Computed values

Ba3WO6 [P21/c]
functional: r2SCAN+U
G: 39 GPa
modulus of elasticity in tension: 103 GPa

Mg2ZnV2O8 [I-4]
functional: hybrid DFT (HSE06)
formation enthalpy: -2.45 eV/atom

silicon sesquioxide [P6̄2c]
functional: DFT (r2SCAN)
formation enthalpy: -2.58 eV/atom

Nd3MoCr2B12 [C2/m]
functional: DFT (r2SCAN)
remark: 4f levels left out
theoretical E_g: 0.00 eV

CuScGaF₇ [P1̄]
functional: r2SCAN+D4
density: 3.79 g/cc
ΔE vs. competing phases: 86 meV atom⁻¹

LaCuGe₃ [I4mm]
functional: DFT (r2SCAN)
bulk modulus: 86 GPa

Na₃C₄S [P3m1]
functional: r2SCAN+rVV10
density: 1.60 g/cc
ΔE vs. competing phases: 62 meV atom⁻¹
E_coh: 5.08 eV/atom
total DOS at the Fermi energy: 0.13 per eV per atom

Pb3As4O9 [R3]
functional: hybrid DFT (HSE06)
formation enthalpy: -1.11 eV/atom

Cs₄BiSb₃ [P2₁]
functional: DFT (r2SCAN)
density: 4.67 g/cc
ΔE vs. competing phases: 0 meV atom⁻¹
E_coh: 2.18 eV/atom

NaSr₂SbO [P4/mmm]
functional: r2SCAN+rVV10
density: 4.59 g/cc
ΔE vs. competing phases: 13 meV atom⁻¹
E_coh: 3.95 eV/atom

RbAu₃Ga₄S₈ [Pbam]
functional: r2SCANh
theoretical direct gap E_g^dir: 2.88 eV
theoretical band gap with SOC: 2.76 eV
density: 5.05 g/cc
ΔE vs. competing phases: 71 meV atom⁻¹

Zr₄BeB₇ [Cmm2], (111) surface
functional: DFT (r2SCAN)
surface energy σ: 3.32 J m-2

Mn2FeC [P21/c], (10-1) surface
functional: DFT (r2SCAN)
surface energy σ: 2.08 J m-2

TiNb2 [P-3m1], spin-orbit: if heavy
functional: linear response in r2SCAN
EPC constant λ: 1.45

ScHf₂N₃ [Immm]
functional: DFT (PBEsol)
formation enthalpy: -2.01 eV/atom

Si2O3Se [Ima2]
functional: r2SCAN+rVV10
atomic volume: 18.4 Å^3/atom

NaAgTiSe3 [P-31m]
functional: r2SCAN+rVV10
magnetic moment: 0.00 μ_B/atom

diphosphorus trisulfide [P2₁/c]
functional: hybrid DFT (HSE06)
theoretical direct gap E_g^dir: 3.20 eV

KB₃Se₅ [Pna2₁]
functional: DFT (r2SCAN)
density: 3.56 g/cc
ΔE vs. competing phases: 66 meV atom⁻¹
E_coh: 3.97 eV/atom

CsCu₃Se₂ [C2/m]
functional: r2SCAN+rVV10
atomic volume: 21.1 Å^3/atom

LaLuO3 [Pnma], (121) surface
functional: DFT (r2SCAN)
surface energy σ: 1.20 J m-2

Tl₄PbO₃ [Cm]
functional: hybrid DFT (HSE06)
theoretical direct gap E_g^dir: 0.73 eV

CoBO₃ [P3̄1c], (112̄0) surface, without spin polarization
functional: DFT (r2SCAN)
surface energy σ: 1.72 J m-2

CsInSb₂As₂ [C222₁]
functional: hybrid DFT (HSE06)
theoretical direct gap E_g^dir: 1.53 eV

Sr2CaAlO4F [Fmmm]
functional: DFT (r2SCAN)
density: 4.48 g/cc
ΔE vs. competing phases: 15 meV atom⁻¹
E_coh: 5.77 eV/atom

orthorhombic bismuth tantalate
functional: hybrid DFT (HSE06)
magnetic moment: 0.00 μ_B/atom

matlockite-type lead fluorobromide
functional: DFT (r2SCAN)
total (electronic + ionic) dielectric constant: 53.7

DyZrB₄ [P6/mmm]
functional: DFT (r2SCAN)
atomic volume: 11.1 Å^3/atom

yttrium monotelluride [P6₃/mmc]
functional: r2SCAN+rVV10
magnetic moment: 0.00 μ_B/atom

V₆GaAs [Pm3̄]
functional: r2SCAN+rVV10
remark: the magnetic order is undecided
max. atomic moment: 0.13 μB
magnetic polarization J: 0.12 T
absolute spin polarisation at the Fermi level: 38 %
ferromagnetic stabilization energy relative to the lowest competing magnetic order: 2 meV per magnetic atom

thenardite-type cadmium orthosilicate
functional: HSE06 with spin-orbit coupling where it matters
m_e*: 0.33 m₀

Ca₄Nd₂Sn₂CO [P4/mmm], (110) surface
functional: DFT (r2SCAN)
electron work function: 2.05 eV